Simulation summary

According to DFT (r2SCAN), CdCuZn2O4 in P2/m has an a of 5.362 Å, a b of 3.103 Å, a unit cell dimension c of 5.384 Å, a crystallographic density D$_x$ of 7.187 g/cm³, a mean NN distance of 2.051 Å and a β (conventional cell) of 107.1 °. At the DFT (r2SCAN) level, Au1 Cu1 In1 Zr1 in F$\bar{4}$3m, No. 216 (on the lattice of ZrRhCuIn) shows a mean NN distance of 2.795 Å and a mean Au-site bond distance (CN = 8) of 2.795 Å. At the r²SCAN+D3(BJ) level, C$_2$H$_4$O$_2$SSe in Pc, No. 7 (-2% uniaxial strain along [010]) shows a CBM effective mass of 1.03 mₑ. According to vdW-DF-cx, Ba3 Mo2 O9 in R$\bar{3}$m, No. 166 has a lowest q = 0 optical phonon frequency ν$_{opt}$ (minus sign if imaginary) of -138.1 cm-1. At the MACE-MPA-0 (machine-learned potential) level, Ag1 Pt7 in R$\bar{3}$m, No. 166 (at 2.5 GPa) shows an average volume per atom of 15.7 A^3/atom. According to DFT-PBEsol, O9 Pb3 Sn1 Ti1 Zr1 in Cm, No. 8 has an average volume per atom of 13.6 A^3/atom. According to HSE06+D3(BJ), Br6 C4 in C2/m, No. 12 (remark: doubtful) has a CBM effective mass of 1.59 mₑ. According to DFT (r2SCAN), O2 Sn1 in I4/m, No. 87 (+1.12% shear strain between [100] and [001]) has a strain energy E$_s$ of 0.390 meV per atom and a shear component of the stress tensor of 0.716 GPa. At the DFT-PBEsol level, Al1 Bi4 Ga7 P4 in R3m, No. 160 shows an average volume per atom of 25.6 A^3/atom. At the DFT-PBEsol level, Ca2AlCrF10 in P-1 (at 6 GPa) shows an average volume per atom of 11.7 A^3/atom. According to DFT (r2SCAN), N2 Se1 Ti2 in P6$_3$/mmc, No. 194 (on the lattice of Hf2N2Se) has a bulk modulus K of 68 GPa. At the PET-MAD-S 1.6 (machine-learned potential) level, SnTe in Pm-3m shows a formation energy from the elements of 0.04 eV per atom. Measurements on SnTe (Fm-3m) find a formation enthalpy of -61.9 kJ/mol (298.15 K). According to hybrid DFT (HSE06), ordered AlP$_{0.5}$As$_{0.5}$ in Pmn2$_1$, No. 31 (-1.2% uniaxial strain along [010]) has a computed lowest direct bandgap of 2.282 eV and a directionally averaged hole effective mass (harmonic mean) of 0.403 mₑ. At the hybrid DFT (HSE06) level, ordered ZnTe$_{0.5}$Se$_{0.5}$ in P$\bar{4}$m2, No. 115 shows a crystallographic density D$_x$ of 5.387 g/cm³, a mean NN distance of 2.551 Å, an a of 4.200 Å, a unit cell dimension c of 11.79 Å and a mean Te-site bond distance (CN = 4) of 2.632 Å. According to DFT (r2SCAN), Al4 As3 In1 P2 in Imm2, No. 44 has a directionally averaged hole effective mass (harmonic mean) of 0.387 mₑ. At the DFT-PBEsol level, Ag1 Al2 Cu2 Rh3 in Pmmm, No. 47 shows a Θ$_D$ (elastic) of 404.3 K. At the r²SCAN+D3(BJ) level, Hf1 Pt1 Se6 Sn1 in P3m1, No. 156 shows a crystallographic density D$_x$ of 7.346 g/cm³, a mean NN distance of 2.626 Å, an a of 3.757 Å, a unit cell dimension c of 17.87 Å and a mean Se-site bond distance (CN = 3) of 2.626 Å. At the GW (G0W0@PBE) level, ordered Ga$_{0.5}$Al$_{0.5}$As in P$\bar{4}$m2, No. 115 (+5.4% shear strain between [100] and [001]) shows a computed lowest direct bandgap of 1.563 eV. According to hybrid DFT (HSE06), cubic PbHfO$_3$ has an energy at which optical absorption first reaches 10 per micrometre of 4.195 eV, an optical reflectance for 589 nm light of 17.47 %, an index of refraction at 589 nm of 2.436, an imaginary part of the refractive index at 589 nm of 0.000, an index of refraction at 193 nm of 2.641 and an imaginary part of the refractive index at 193 nm of 1.302. At the PET-OMAD-S (machine-learned potential) level, Al7 As6 Ga1 Sb2 in Pm, No. 6 shows a Θ$_D$ (elastic) of 327.8 K. At the DFT (r2SCAN) level, Ta3 Ti2 W3 in Immm, No. 71 shows an average volume per atom of 16.8 A^3/atom. According to DFT-PBEsol, Cu2 F6 U1 in P321, No. 150 has a magnetic moment of 0.22 μ_B/atom. At the DFT-PBEsol level, Br1 F2 Na1 in R$\bar{3}$m, No. 166 (at 5 GPa) shows a directionally averaged hole effective mass (harmonic mean) of 0.979 mₑ. At the SCAN+rVV10 level, Bi1 O6 Pb2 Ta1 in Pmm2, No. 25 (remark: doubtful) shows a directionally averaged hole effective mass (harmonic mean) of 1.493 mₑ.